Q: What does r2SCAN give for SrNiPdIn5 (Imm2)?
A: The Drude plasma energy ħΩ_p is 4.49 eV, the square root of the mean-square Fermi velocity is 7.75 ×10⁵ m/s, the product of electrical resistivity ρ and carrier mean free path λ is 20.1 ×10⁻¹⁶ Ω m², the ω_p,min is 3.98 eV, the maximum Drude plasma frequency is 5.00 eV and the product of resistivity and electron mean free path along the most favourable axis is 16.5 ×10⁻¹⁶ Ω m².

Q: What does r2SCAN give for ScCr2B6 (P6/mmm)?
A: The Drude plasma energy ħΩ_p is 2.96 eV, the square root of the mean-square Fermi velocity is 3.73 ×10⁵ m/s, the product of electrical resistivity ρ and carrier mean free path λ is 23.7 ×10⁻¹⁶ Ω m², the ω_p,min is 2.87 eV, the maximum Drude plasma frequency is 3.01 eV and the product of resistivity and electron mean free path along the most favourable axis is 23.7 ×10⁻¹⁶ Ω m².

Q: What does r2SCAN+U give for Bi2CoRhO6 (P21/c)?
A: The Drude plasma energy ħΩ_p is 1.31 eV, the square root of the mean-square Fermi velocity is 1.90 ×10⁵ m/s, the product of electrical resistivity ρ and carrier mean free path λ is 58.2 ×10⁻¹⁶ Ω m², the ω_p,min is 0.97 eV, the maximum Drude plasma frequency is 1.57 eV and the product of resistivity and electron mean free path along the most favourable axis is 41.7 ×10⁻¹⁶ Ω m².

Task: estimate the r2SCAN result for YFeCuGe2 (I-4m2).
Answer: Drude plasma energy ħΩ_p 2.67 eV, square root of the mean-square Fermi velocity 3.19 ×10⁵ m/s, product of electrical resistivity ρ and carrier mean free path λ 23.6 ×10⁻¹⁶ Ω m², ω_p,min 2.52 eV, maximum Drude plasma frequency 2.95 eV and product of resistivity and electron mean free path along the most favourable axis 19.9 ×10⁻¹⁶ Ω m²

Task: estimate the r2SCAN result for LaCu4In8 (I4/mmm).
Answer: Drude plasma energy ħΩ_p 4.91 eV, square root of the mean-square Fermi velocity 7.34 ×10⁵ m/s, product of electrical resistivity ρ and carrier mean free path λ 15.9 ×10⁻¹⁶ Ω m², ω_p,min 4.88 eV, maximum Drude plasma frequency 4.96 eV and product of resistivity and electron mean free path along the most favourable axis 15.6 ×10⁻¹⁶ Ω m²

Task: estimate the r2SCAN result for La2MgAg3 (P-3m1).
Answer: Drude plasma energy ħΩ_p 2.73 eV, square root of the mean-square Fermi velocity 3.09 ×10⁵ m/s, product of electrical resistivity ρ and carrier mean free path λ 21.7 ×10⁻¹⁶ Ω m², ω_p,min 2.41 eV, maximum Drude plasma frequency 3.27 eV and product of resistivity and electron mean free path along the most favourable axis 16.7 ×10⁻¹⁶ Ω m²

Task: estimate the r2SCAN result for Mg2Pd4BiSb (R-3m).
Answer: Drude plasma energy ħΩ_p 5.33 eV, square root of the mean-square Fermi velocity 7.83 ×10⁵ m/s, product of electrical resistivity ρ and carrier mean free path λ 13.6 ×10⁻¹⁶ Ω m², ω_p,min 5.32 eV, maximum Drude plasma frequency 5.37 eV and product of resistivity and electron mean free path along the most favourable axis 13.6 ×10⁻¹⁶ Ω m²

Task: estimate the r2SCAN result for BaZnInSn2 (I-4m2).
Answer: Drude plasma energy ħΩ_p 4.12 eV, square root of the mean-square Fermi velocity 8.98 ×10⁵ m/s, product of electrical resistivity ρ and carrier mean free path λ 28.1 ×10⁻¹⁶ Ω m², ω_p,min 1.93 eV, maximum Drude plasma frequency 4.86 eV and product of resistivity and electron mean free path along the most favourable axis 21.1 ×10⁻¹⁶ Ω m²

Task: estimate the r2SCAN result for MgZrIn6 (P4/mmm).
Answer: Drude plasma energy ħΩ_p 5.03 eV, square root of the mean-square Fermi velocity 7.09 ×10⁵ m/s, product of electrical resistivity ρ and carrier mean free path λ 15.0 ×10⁻¹⁶ Ω m², ω_p,min 4.89 eV, maximum Drude plasma frequency 5.28 eV and product of resistivity and electron mean free path along the most favourable axis 14.1 ×10⁻¹⁶ Ω m²

Task: estimate the r2SCAN result for SrMg2Zn2Ge2 (R-3m).
Answer: Drude plasma energy ħΩ_p 3.57 eV, square root of the mean-square Fermi velocity 7.27 ×10⁵ m/s, product of electrical resistivity ρ and carrier mean free path λ 30.4 ×10⁻¹⁶ Ω m², ω_p,min 2.68 eV, maximum Drude plasma frequency 3.94 eV and product of resistivity and electron mean free path along the most favourable axis 26.2 ×10⁻¹⁶ Ω m²

Q: What does r2SCAN give for SrLa3Zn4 (P4/mmm)?
A: The Drude plasma energy ħΩ_p is 3.46 eV, the square root of the mean-square Fermi velocity is 4.21 ×10⁵ m/s, the product of electrical resistivity ρ and carrier mean free path λ is 18.8 ×10⁻¹⁶ Ω m², the ω_p,min is 3.29 eV, the maximum Drude plasma frequency is 3.55 eV and the product of resistivity and electron mean free path along the most favourable axis is 18.3 ×10⁻¹⁶ Ω m².

Task: estimate the r2SCAN+rVV10 result for LaIrIn2Te (P4/mmm).
Answer: Drude plasma energy ħΩ_p 2.62 eV, square root of the mean-square Fermi velocity 6.31 ×10⁵ m/s, product of electrical resistivity ρ and carrier mean free path λ 46.9 ×10⁻¹⁶ Ω m², ω_p,min 2.31 eV, maximum Drude plasma frequency 2.77 eV and product of resistivity and electron mean free path along the most favourable axis 43.3 ×10⁻¹⁶ Ω m²